| crystal | symmetry | case | method | remark | shortest F-Pd distance [Å] | distance of F from the nearest ideal Pd site (a vacated one) [Å] |
|---|---|---|---|---|---|---|
| Pd | Fm-3m, no. 225 | vacancy-trapped fluorine, fluorine with 12 Pd in its first coordination shell | DFT-r2SCAN | run without spin, though r2SCAN would give the crystal moments | 2.52 | 0.33 |